DFT results

With optB88-vdW, we obtain for MnHgO$_{3}$ in Pm-3m a largest on-site spin moment of 2.608 μB.
Calculations on the (11-20) surface of CaHCl in P6$_{3}$/mmc (7.7 Å film) with DFT-PBE yield an ionization energy of 5.05 eV.
Calculations on the (001) surface of FeSi-type GaPt (9.9 Å film) with DFT-PBE yield a surface energy γ of 0.99 J m-2.
Calculations on a sheet of 1T-SnSe2 in P-3m1 (4 layers) with HSE06@PBE yield a calculated lowest direct bandgap of 1.595 eV. Experimentally, bulk SnSe2 (CdI2 type, P-3m1) has a smallest direct gap of 1.97 eV (single crystal, 77 K, allowed direct transitions, optical absorption edge).
With DFT (LDA), we obtain for zincblende CuCl (remark: doubtful: the cells may differ in a second way, such as a distortion that only some of them made, so their differences needn't come from the stated change) a calculated energy gap of 0.39 eV. In the lab, it shows a band gap of 3.42 eV (single crystal, direct).
Calculations on the (11-20) surface of ordered In$_{0.5}$Ga$_{0.5}$Bi in R-3m (8.5 Å film) with DFT-PBE yield a calculated energy gap of 0.00 eV.
With DFT (LDA), we obtain for the (110) surface of L21 Ni$_{2}$MnGe (4.1 Å film) (remark: doubtful: it includes the strain energy of another functional's geometry) a surface energy γ of 1.81 J m-2.
With DFT-PBEsol, we obtain for Rb$_{2}$SbCl$_{6}$ in Fm-3m a near-Fermi-level density of states (DOS, window half-width ≈ 0.4 eV) of 0.250 states/eV per atom.
Calculations on an Al$_{\mathrm{Si}}$ center (site 3 of 5) in Sn$_{2}$Si$_{5}$Ge$_{7}$ in Cm (1 in 15) with DFT-r2SCAN (remark: doubtful) yield a substitutional energy of -0.27 eV.
Calculations on the (001) surface of rocksalt SrS in Fm-3m (9.0 Å film) with PBE+D3(BJ) yield an electron affinity χ of 1.57 eV.
With HSEsol, we obtain for the (11-20) surface of ordered Hg$_{0.4}$Zn$_{0.6}$S in R3m (3.9 Å film) an ionization energy of 6.48 eV.
With MACE-MPA-0+D3(BJ) (machine-learned potential), we obtain for V$_{2}$NbTaSe$_{10}$ in Cm a highest Γ-point phonon frequency of the simulation cell of 338.5 cm-1.
Calculations on Ag$_{3}$Na$_{2}$Cl$_{5}$ in C2/m with PET-OMAD-S (machine-learned potential) yield a B$_{0}$ of 40 GPa.
With DFT-r2SCAN, we obtain for a neutral V$_{\mathrm{Si}}$ center (site 4 of 7) in W$_{2}$Ta$_{2}$GeSi$_{7}$ in Cm (36-atom cell) a near-Fermi-level density of states (DOS, window half-width ≈ 0.4 eV) of 0.253 states/eV per atom.
With PET-OMat-S (machine-learned potential), we obtain for Ru$_{2}$NbTi in P4/mmm a frequency of the lowest Γ-point optical mode (negative values denote imaginary frequencies) of 136.2 cm-1.
With HSE06@PBE, we obtain for the (100) surface of ordered Ge$_{0.5}$Si$_{0.5}$O$_{2}$ in Pmn2$_{1}$ (8.4 Å film) a calculated lowest direct bandgap of 2.901 eV.
With HSE06@PBE, we obtain for the (010) surface of ordered Cd$_{0.5}$Zn$_{0.5}$Te in Cm (4.4 Å film) a calculated lowest direct bandgap of 2.862 eV.
With PBE+D3(BJ), we obtain for BiSbSTe$_{2}$ in R3m a Hill-averaged shear modulus G$_{H}$ of 24.01 GPa, a Young's modulus E in the Hill approximation of 59.64 GPa, a single-crystal elastic constant C11 of 85.69 GPa, a single-crystal elastic constant C12 of 21.77 GPa and a single-crystal elastic constant C13 of 25.29 GPa.
With DFT-PBE, we obtain for Sn$_{2}$CuPt in Pnnm a near-Fermi-level density of states (DOS, window half-width ≈ 0.2 eV) of 0.349 states/eV per atom.
With PET-OMat-S+D3(BJ) (machine-learned potential), we obtain for Ge$_{2}$Sn$_{3}$SiN$_{8}$ in Pm a formation energy from the elements of -0.13 eV/atom.
Calculations on a S$_{\mathrm{N}}$ center (site 3 of 4) in In$_{5}$ScN$_{6}$ in R3 (1 in 12) with DFT-PBEsol yield a calculated largest energy gap near the Fermi level of 0.464 eV and a calculated energy separation between the highest filled and lowest empty states of 0.000 eV.
With DFT (LDA), we obtain for Mn2PAsS6 in Cm a magnetic moment of 0.74 μB/atom.
With DFT-PBEsol, we obtain for Nb4C3 in R-3m a lattice constant a of 3.121 Å, a c-axis lattice parameter of 30.41 Å, a theoretical density of 7.918 g/cm3, a mean distance to the closest neighbouring atom of 2.180 Å and a minimum interatomic distance of 2.148 Å. Measurements on it find a = 3.14, c = 30.1 Å (laitakarite type).
Calculations on the (001) surface of MoIn$_{2}$O$_{6}$ in P4$_{2}$/mnm (9.6 Å film) with DFT-PBE yield an ionization energy of 4.84 eV.